Simulation summary

formula & space group & system & method & thermoelectric power from the band structure alone for 10¹⁹ electrons/cm³ at 600 K [μV/K] & thermoelectric power from the band structure alone for 10¹⁹ holes/cm³ at 600 K [μV/K] \\
\hline
K$_3$Cu$_3$P$_2$ & R$\bar{3}$m & temperature: 600, doping: 19 & a constant relaxation time in r2SCAN & -426 & 515 \\